First-principles data

gas-phase dissociative ionization e⁻ + In(C5Me5)Me2 → In(C5Me5)Me + CH3⁺ + 2 e⁻; PBE0-D3(BJ)//ωB97X-D3(BJ) (remark: not checked against measurements); thermochemical reaction threshold ΔE(0 K): 12.34 eV
the gas-phase ion-pair formation e⁻ + SiMe2(NC4H8) → SiMe(NC4H8)⁺ + CH3⁻ + e⁻, ligand: pyrrolidino; r2SCAN-D4//ωB97X-D3(BJ) (remark: not checked against measurements); thermochemical reaction threshold ΔE(0 K): 9.40 eV